HSE run on trigonal YbPdTl [P31m, no. 157], zinc at the thallium position, 1 out of 9 (remark: doubtful) finished: near-Fermi-level density of states (DOS, window half-width ≈ 0.4 eV) = 0.401 states/eV per atom
HSE run on Sc2V2Ge2N [I4/mmm], Ga substituting for Ge, 1 in 10 (remark: doubtful: the cells may differ in a second way, such as a distortion that only some of them made, so their differences needn't come from the stated change) finished: near-Fermi-level density of states (DOS, window half-width ≈ 0.4 eV) = 0.525 states/eV per atom
r²SCAN+SOC run on hexagonal Zr₂Sn [P6₃/mmc, no. 194] finished: near-Fermi-level density of states (DOS, window half-width ≈ 0.4 eV) = 0.564 states/eV per atom
GGA-PBEsol run on tetragonal YNiP₂ [I4̄m2, no. 119], selenium at the phosphorus position, 1 out of 18 finished: near-Fermi-level density of states (DOS, window half-width ≈ 0.4 eV) = 0.307 states/eV per atom
optB88-vdW run on trigonal TaCr₃Al₂C₂ [P3m1, no. 156], neutral oxygen at an interstitial site, cell size N_atoms = 32 (remark: doubtful: the average over energy may be far from the value at the Fermi level itself, and can even change the other way) finished: near-Fermi-level density of states (DOS, window half-width ≈ 0.4 eV) = 0.727 states/eV per atom
GGA-PBEsol run on Ba2Rh3IrSn4 [P-4m2] finished: near-Fermi-level density of states (DOS, window half-width ≈ 0.4 eV) = 0.613 states/eV per atom
r²SCAN run on monoclinic Ca₂CuGe₂ [C2/m, no. 12], hafnium at the calcium position (11-fold site), 1 out of 12 finished: near-Fermi-level density of states (DOS, window half-width ≈ 0.4 eV) = 0.258 states/eV per atom
HSE run on orthorhombic V₃GaC [Cmcm, no. 63] finished: near-Fermi-level density of states (DOS, window half-width ≈ 0.4 eV) = 0.418 states/eV per atom
HSE run on TiMnGaC [P-6m2] finished: near-Fermi-level density of states (DOS, window half-width ≈ 0.4 eV) = 0.284 states/eV per atom, spin polarization near the Fermi level = -25.38 %, largest on-site spin moment = 3.645 μB
GGA-PBEsol run on orthorhombic Cu₄Sn₃Bi [Pmm2, no. 25], antimony at the bismuth position, 1 out of 4 finished: near-Fermi-level density of states (DOS, window half-width ≈ 0.4 eV) = 0.355 states/eV per atom
r²SCAN+D3(BJ) run on TaNbWVS8 [Pmm2] finished: near-Fermi-level density of states (DOS, window half-width ≈ 0.4 eV) = 0.300 states/eV per atom, largest on-site spin moment = 1.307 μB, mixing enthalpy with respect to Pmm2 Ta₂WVS₈ and Pmm2 Nb₂WVS₈ = -2.937 meV per atom
HSE03 run on trigonal Ta₂Sn₃S₂Se₈ [P3m1, no. 156] finished: near-Fermi-level density of states (DOS, window half-width ≈ 0.4 eV) = 0.275 states/eV per atom